First-principles data

largely disordered HfNi on amorphous HfO2 with 7 O/nm² between them
functional: r2SCAN with HSE06 band edges
remark: a learned potential made the glass; doubtful
hole injection barrier: 4.205 eV

crystalline NbTiN2/a-HfO2, with 2 O/nm² at the interface
functional: r2SCAN with HSE06 band edges
remark: a learned potential made the glass; doubtful
hole injection barrier: 3.772 eV

amorphous Mg0.6Ta0.4O1.6 on 4H-SiC
functional: r2SCAN with hybrid band edges
remark: a learned potential made the glass
VBO (barrier for holes): 2.572 eV

a-Al0.6Sc0.4O1.5/GaN interface
functional: r2SCAN with hybrid band edges
remark: a learned potential made the glass
VBO (barrier for holes): 1.214 eV

Ir3Ni/a-HfSiO4
functional: r2SCAN with HSE06 band edges
remark: a learned potential made the glass; doubtful
hole injection barrier: 3.752 eV

crystalline NbN/a-HfSiO4, with 4.5 O/nm² at the interface
functional: r2SCAN with HSE06 band edges
remark: a learned potential made the glass; doubtful
hole injection barrier: 3.505 eV

Ta3Hf on amorphous Al2O3
functional: r2SCAN with HSE06 band edges
remark: a learned potential made the glass; doubtful
hole injection barrier: 4.671 eV

a-Al2Mg2O5/4H-SiC interface
functional: r2SCAN with hybrid band edges
remark: a learned potential made the glass
VBO (barrier for holes): 2.863 eV

a-Al0.5La0.5O1.29N0.14/GaN interface
functional: r2SCAN with hybrid band edges
remark: a learned potential made the glass
VBO (barrier for holes): -0.148 eV

crystalline Mo3WC4 on amorphous Al2O3 with 2 O/nm² between them
functional: r2SCAN with HSE06 band edges
remark: a learned potential made the glass; doubtful
hole injection barrier: 3.189 eV

TlZr/a-HfO2
functional: r2SCAN with HSE06 band edges
remark: a learned potential made the glass; doubtful
hole injection barrier: 4.142 eV

Pt3Pb/a-HfO2
functional: r2SCAN with HSE06 band edges
remark: a learned potential made the glass; doubtful
hole injection barrier: 3.256 eV

crystalline RuTa/a-HfSiO4, with 7 O/nm² at the interface
functional: r2SCAN with HSE06 band edges
remark: a learned potential made the glass; doubtful
hole injection barrier: 3.965 eV

crystalline Mo3AlN4/a-HfO2, with 7 O/nm² at the interface
functional: r2SCAN with HSE06 band edges
remark: a learned potential made the glass; doubtful
hole injection barrier: 4.049 eV

Bi on amorphous ZrO2
functional: r2SCAN with HSE06 band edges
remark: a learned potential made the glass; doubtful
hole injection barrier: 3.555 eV

Sb on amorphous ZrO2
functional: r2SCAN with HSE06 band edges
remark: a learned potential made the glass; doubtful
hole injection barrier: 3.335 eV

amorphous Ba0.6Hf0.4O1.4 on 4H-SiC
functional: r2SCAN with hybrid band edges
remark: a learned potential made the glass
VBO (barrier for holes): 2.056 eV

largely disordered Hf3Ag/a-ZrO2, with 7 O/nm² at the interface
functional: r2SCAN with HSE06 band edges
remark: a learned potential made the glass; doubtful
hole injection barrier: 4.344 eV

crystalline Hf3NbN4/a-Al2O3, with 2 O/nm² at the interface
functional: r2SCAN with HSE06 band edges
remark: a learned potential made the glass; doubtful
hole injection barrier: 4.489 eV

amorphous Si0.6Sr0.4O0.97N0.42 on 4H-SiC
functional: r2SCAN with hybrid band edges
remark: a learned potential made the glass
VBO (barrier for holes): 1.296 eV

a-Ti0.8Si0.2O1.71N0.19/4H-SiC interface
functional: r2SCAN with hybrid band edges
remark: a learned potential made the glass
VBO (barrier for holes): 1.751 eV

a-DyTaO4/4H-SiC interface
functional: r2SCAN with hybrid band edges
remark: a learned potential made the glass; 4f levels left out
VBO (barrier for holes): 2.337 eV

Cr(100)/PdSe2(001) Schottky contact
functional: r2SCAN+rVV10 with HSE06 band edges
remark: this method failed a lab check: a barrier's change between two metals on one substrate
hole injection barrier: 0.21 eV

crystalline Ta3WN4/a-HfO2, with 4.5 O/nm² at the interface
functional: r2SCAN with HSE06 band edges
remark: a learned potential made the glass; doubtful
hole injection barrier: 2.77 eV

Sb2Te(0001)/Bi2Se3O10(110) Schottky contact
functional: r2SCAN+rVV10 with HSE06 band edges
remark: this method failed a lab check: a barrier's change between two metals on one substrate
hole injection barrier: 3.19 eV

epitaxial Nd2O3/Si(111) interface
functional: r2SCAN with HSE06 band edges
remark: this method failed its lab check; 4f levels left out
VBO (barrier for holes): 2.09 eV
CBM of Nd2O3 above the VBM of Si: 3.10 eV

AlSi/a-Al2O3
functional: r2SCAN with HSE06 band edges
remark: a learned potential made the glass; doubtful
hole injection barrier: 4.522 eV

Cr3Zr/a-SiO2
functional: r2SCAN with HSE06 band edges
remark: a learned potential made the glass; doubtful
hole injection barrier: 5.484 eV

crystalline MoTaN2/a-ZrO2, with 7 O/nm² at the interface
functional: r2SCAN with HSE06 band edges
remark: a learned potential made the glass; doubtful
hole injection barrier: 2.953 eV

crystalline Ir3Mo/a-HfSiO4, with 7 O/nm² at the interface
functional: r2SCAN with HSE06 band edges
remark: a learned potential made the glass; doubtful
hole injection barrier: 3.065 eV

NiSi3/a-Al2O3
functional: r2SCAN with HSE06 band edges
remark: a learned potential made the glass; doubtful
hole injection barrier: 4.344 eV

Bi/a-Al2O3
functional: r2SCAN with HSE06 band edges
remark: a learned potential made the glass; doubtful
hole injection barrier: 4.053 eV